First-principles data

monoclinic Lu2O3 (C2/m) by an optimally tuned hybrid (PBE-based) => short-range HFX fraction α_SR (tuned) 27.8 %, spread of the Wannier function used for tuning 1.18 Å²
V7Ge4 (P63/mmc) by r²SCAN => maximum local magnetic moment 1.05 Bohr magnetons, spontaneous magnetization 0.00 T, magnitude of the spin polarization at the Fermi level 0.00 %, energy of the lowest non-ferromagnetic order relative to the ferromagnetic state -15 meV per magnetic atom
LiInHfZrS₆(010) surface (C2/c) by r2SCAN+rVV10 => surface energy 0.66 J m⁻²
Zr₆O₂N (P3̄1m) by r²SCAN => density 6.87 g/cm³, decomposition energy ΔE_d (compound minus competing phases) 13 meV atom⁻¹, atomisation energy per atom 6.73 eV atom⁻¹, DOS at E_F 0.57 per eV per atom
AlVO4 (P3121) by r²SCAN => E_ST (hole) 0.48 eV, separation between the STH level and the top of the valence band 1.38 eV
ScGa₃O₆(100) surface (P1̄) by r²SCAN => ionization potential (IP) 6.91 eV
ZrCoSi (P-62m), (10-10) surface, no spin by PBEsol => surface energy 2.54 J m⁻²
SrCa2N2 (P-3m1), (0001) surface by r²SCAN => ionization potential (IP) 2.15 eV
La₂FeAlO₆ (R3̄) by r2SCAN+U => maximum local magnetic moment 4.00 Bohr magnetons, spontaneous magnetization 0.00 T, energy of the lowest non-ferromagnetic order relative to the ferromagnetic state -12 meV per magnetic atom
Ag₂AlBO₄ (I4̄) by r²SCAN => calculated band gap 1.33 eV
GaPO4 (Pbca) by HSE06 => magnetic moment 0.00 Bohr magnetons per atom
ZnSc₃GaAl₂O₁₀ (P2/m) by HSE06 => calculated band gap 4.71 eV
Ge2Nb9S6 (P-62m) by PBEsol => mean atomic volume 18.1 Å3/atom
SnS (P2₁/m) by HSE06+D3 => calculated minimum direct band gap 1.04 eV, calculated band-gap energy (incl. SOC) 0.30 eV, density 5.51 g/cm³, decomposition energy ΔE_d (compound minus competing phases) 14 meV atom⁻¹; vs measured: SnS (Pnma): band gap 1.07 eV; SnS (orthorhombic, Pnma): smallest direct gap 1.3 eV, density 5.2 g/cm³
Sr3SnO (P63/mmc) by r²SCAN => density 4.72 g/cm³, decomposition energy ΔE_d (compound minus competing phases) 33 meV atom⁻¹, atomisation energy per atom 3.95 eV atom⁻¹; vs measured: Sr3SnO (perovskite type, Pm-3m): density 4.78 g/cm³
Sr₃Sn₂Se₅ (C2/m) by r2SCAN+rVV10 => K_0 49 GPa
Ni7Si2 (P-31m) by r²SCAN => maximum local magnetic moment 1.03 Bohr magnetons, spontaneous magnetization 0.17 T, magnitude of the spin polarization at the Fermi level 72 %
In2Ge2S5 (Pna21), (010) surface by r²SCAN => surface energy 0.31 J m⁻²
In(OH)₂F (P2₁) by HSE06+D3 => calculated minimum direct band gap 4.46 eV, calculated band-gap energy (incl. SOC) 4.46 eV, density 4.62 g/cm³, decomposition energy ΔE_d (compound minus competing phases) 77 meV atom⁻¹
MgWN₂ (P6̄m2) by r²SCAN => density 10.05 g/cm³, decomposition energy ΔE_d (compound minus competing phases) 41 meV atom⁻¹, atomisation energy per atom 5.85 eV atom⁻¹
MnSn (P6₃/mmc) by r²SCAN => density 6.93 g/cm³, decomposition energy ΔE_d (compound minus competing phases) 65 meV atom⁻¹, atomisation energy per atom 3.23 eV atom⁻¹, DOS at E_F 0.36 per eV per atom
LiTlCa₂O₄(100) surface (I4/mmm), against: TiO2 by r2SCAN+rVV10 (remark: the crystal distorts in a learned potential) => semilocal ionisation potential IP = E_vac − E_V 4.35 eV, electron affinity at the semilocal level 3.25 eV
GaSi₄C₄N (C2) by r²SCAN => effective static dielectric constant seen by a point charge 10.1
Al₂TaS₆(112̄1) surface (P3̄1m) by r2SCAN+D4 => E_vac − E_F 6.31 eV
Mg2CdBe2Te5 (C2) by r2SCAN+rVV10 => mean atomic volume 28.7 Å3/atom
GdYBi₂₂Cu₈O₄₈ (P1) by r2SCAN+U => formation energy -1.31 eV atom⁻¹
Nb₁₈Sb₁₁Te₃₁ (P3m1) by r2SCAN+rVV10 => mean atomic volume 24.0 Å3/atom
Ga₁₄O₂₀S (P1̄) by r²SCAN => modulus of elasticity in shear 72 GPa, Young's modulus (Y) 190 GPa
Hf₄Co₇Sn₄ (P4̄3m) by r²SCAN => density 11.23 g/cm³, decomposition energy ΔE_d (compound minus competing phases) 19 meV atom⁻¹, atomisation energy per atom 5.14 eV atom⁻¹, DOS at E_F 0.38 per eV per atom
LiCaLaTeO6 (Pc) by r²SCAN => magnetic moment 0.00 Bohr magnetons per atom
pyrite-type ZnS₂ by r²SCAN => density 4.09 g/cm³, decomposition energy ΔE_d (compound minus competing phases) 145 meV atom⁻¹, atomisation energy per atom 2.97 eV atom⁻¹
Cs₈(NO₂)(N₃)₇ (Pmm2) by HSE06 => calculated band gap 4.33 eV